DFT results

When an O atom (bonded to 3 Ga at 1.80 to 1.97 Å) in InGaZnO4 (amorphous, quench rate = 3 K/ps) (defect-free, quenched sample 1) is calculated with LAK on r²SCAN geometries (remark: such values missed their lab check; a learned potential made the glass), the quadrupole coupling C_Q of ¹⁷O is 4.52 MHz.